Computed values

## NaVNH3O3 (P63)
r2SCAN + spin-orbit coupling results
valence spin splitting: 0.00 meV
conduction spin splitting: 1 meV

## Bi3Se2S2Cl (C2/m)
r2SCAN + spin-orbit coupling results
valence spin splitting: 0.00 meV
valence spin splitting coefficient α: 0.00 eV Å
conduction spin splitting: 0.00 meV
conduction spin splitting coefficient α: 0.00 eV Å

## SnBa3S4 (Pm-3m)
r2SCAN + spin-orbit coupling results
valence spin splitting: 0.00 meV
valence spin splitting coefficient α: 0.00 eV Å
conduction split off energy: 0.45 eV
conduction spin splitting: 0.00 meV
conduction spin splitting coefficient α: 0.00 eV Å

## kolbeckite (ScPO4·2H2O)
r2SCAN + spin-orbit coupling results
valence spin splitting: 0.00 meV
valence spin splitting coefficient α: 0.00 eV Å
conduction spin splitting: 0.00 meV
conduction spin splitting coefficient α: 0.00 eV Å